DFT results

PBEsol on HSE06 geometries gives a Bi<sub>Ge</sub>-C<sub>Ge</sub> pair in Ge (germanium) (at the measured lattice, charge 0, spin 1/2, about C3v symmetry) a net unpaired spin on all bismuth atoms combined of 0.06 electrons, a net unpaired spin on all carbon atoms combined of 0.23 electrons and a net unpaired spin on all germanium atoms combined of 0.71 electrons.

hybrid DFT (HSE06) predicts that a Bi<sub>Si</sub> center in quartz (silica) (space group P3<sub>2</sub>21) (charge 0, spin 1/2, about C1 symmetry) has a net unpaired spin on all bismuth atoms combined of 0.23 electrons, a net unpaired spin on all oxygen atoms combined of 0.76 electrons and a net unpaired spin on all silicon atoms combined of 0.01 electrons.